crystal; space group; system; theory; EA [eV]
Hf2ZrS6; C2/m; sheet, 2 layers; HSE06@PBE; 4.9